DFT results

| Formula | Space group | Functional | Result |
|---|---|---|---|
| intermetallic Y<sub>2</sub>Cu<sub>5</sub>Ga<sub>3</sub> | Ibam, #72 | r2SCAN meta-GGA | energy width ΔE of the hyperbolic window 0.00 eV; average interband ε₂ between 800 and 2500 nm 43 |
| La2Zn5In3 | Ibam | r2SCAN meta-GGA | principal component of the electric field gradient at the lanthanum site 5.59 ×10²¹ V/m²; La quadrupolar asymmetry parameter η<sub>Q</sub> 0.07; magnitude of e²qQ/h at the La site 27.8 MHz; highest La NQR frequency 5.96 MHz |
| intermetallic Ba<sub>3</sub>Au<sub>4</sub>Sn<sub>2</sub> | C2/m, #12 | r2SCAN meta-GGA | ⟨q<sub>Bader</sub>⟩(Ba) 1.34 e; ⟨q<sub>Bader</sub>⟩(Au) -0.86 e; ⟨q<sub>Bader</sub>⟩(Sn) -0.30 e |
| intermetallic ScMgGa<sub>2</sub> | Cmcm, #63 | r2SCAN meta-GGA | magnitude of e²qQ/h at the Mg site 5.05 MHz; highest Mg NQR frequency 1.51 MHz; principal component of the electric field gradient at the gallium site 5.32 ×10²¹ V/m²; Ga quadrupolar asymmetry parameter η<sub>Q</sub> 0.10; magnitude of e²qQ/h at the Ga site 22.0 MHz; highest Ga NQR frequency 11.0 MHz |